{"formula": "TiN/o-Hf0.5Zr0.5O2/TiN stack in short circuit ((001)-oriented Pca2_1 film, Ti-terminated (111) electrodes)", "case": "8 cation planes thick, ordered alloy, rock-salt TiN strained to fit the film, abrupt single-domain model, polarization counted from cubic fluorite, with V in place of all the outermost cations and 1/2 O added for each outermost cation at its top interface, polarized toward the top interface", "xc": "LDA on r2SCAN+rVV10 geometries", "remark": "not checked against measurements; sensitive to spin; the reference film became distorted at an interface", "shift of the top interface's electron barrier from the stoichiometric interface's [eV]": 1.34}
{"formula": "polar o-phase (Pca21) Hf0.5Zr0.5O2 (111) layer between two grounded Pt (111) contacts", "case": "6 cation planes thick, ordered alloy, fcc Pt strained to fit the film, abrupt single-domain model, polarization counted from cubic fluorite, with 1/2 H added for each outermost cation at its top interface, polarized away from the top interface", "xc": "RPBE on r2SCAN+rVV10 geometries", "remark": "not checked against measurements; an electrode reconstructed in the reference capacitor", "shift of the top interface's electron barrier from the stoichiometric interface's [eV]": -0.29}
{"formula": "short-circuited Pt(111)/wurtzite AlN(0001)/Pt(111) capacitor", "case": "8 cation planes thick, fcc Pt strained to fit the film, single domain, with 1/3 F added for each outermost cation at its top interface, polarized toward the top interface", "xc": "PBEsol on r2SCAN+rVV10 geometries", "remark": "not checked against measurements; an electrode reconstructed; an electrode reconstructed in the reference capacitor", "shift of the top interface's electron barrier from the stoichiometric interface's [eV]": -0.53}
{"formula": "polar o-phase (Pca21) Hf0.5Zr0.5O2 (111) layer between two grounded Rh (111) contacts", "case": "6 cation planes thick, ordered alloy, fcc Rh strained to fit the film, abrupt single-domain model, polarization counted from cubic fluorite, with 1/2 F added for each outermost cation at its top interface, polarized away from the top interface", "xc": "TASK on r2SCAN+rVV10 geometries", "remark": "not checked against measurements", "shift of the top interface's electron barrier from the stoichiometric interface's [eV]": 0.02}